First-principles data

## AlB2-type YB2 (P6/mmm), under uniaxial strain of -0.75% in the [1-100] direction
PET-OMAD-S (machine-learned potential) results
energy relative to the unstrained cell: 0.697 meV/atom
uniaxial stress, positive in tension: -2.448 GPa

## ordered ZnS0.5Se0.5 (P-4m2), (001)-plane biaxial strain: -0.8%
Stillinger-Weber (force field) results
energy relative to the unstrained cell: 0.877 meV/atom
mean in-plane stress, positive in tension: -0.819 GPa